First-principles data

1. Cu [Fm-3m], cleavage through a sheet of Zn on Cu sites in the (100) plane, 3.92 Zn per nm² or 1 per 4 primitive cells of the plane, neutral cell, cut between atomic planes 1.79 Å apart: RPBE on rescaled r²SCAN geometries (remark: not checked against measurements) ideal work of separation to form two relaxed surfaces 2.35 J/m^2